First-principles data

compound, symmetry, method, result
BaAuSb, P-6m2, r²SCAN+rVV10, average Bader volume per Ba atom 27.8 Å^3; average Bader volume per Au atom 30.9 Å^3; average Bader volume per Sb atom 33.6 Å^3
InZn3Pd4Ba2, P-4m2, DFT (r2SCAN), average Bader volume per Ba atom 25.5 Å^3; average Bader volume per Pd atom 23.9 Å^3; average Bader volume per Zn atom 16.8 Å^3; average Bader volume per In atom 21.7 Å^3
Pt3RuLa6, P2_1/c, DFT (r2SCAN), average Bader volume per La atom 26.2 Å^3; average Bader volume per Ru atom 31.2 Å^3; average Bader volume per Pt atom 36.3 Å^3
CdPoI6, C2/m, r²SCAN+rVV10, average Bader volume per Cd atom 18.6 Å^3; average Bader volume per Po atom 23.9 Å^3; average Bader volume per I atom 48.0 Å^3